According to DFT-r2SCAN, an In atom (bonded to 5 O at 2.10 to 2.18 Å) in amorphous-phase InGaZnO4 (quenched structure 4, no defects) (remark: such values missed their lab check, which had only other elements; a learned potential made the glass) has a quadrupole coupling C_Q of ¹¹⁵In of 107 MHz and a field-gradient asymmetry η of 0.21.